We ran r2SCAN on Rb2LaHgF8 [P-1] and found that its m<sub>e</sub>* (8° from [001]) is 17 m_e and its m<sub>e</sub>* at 9° from a is 28 m_e.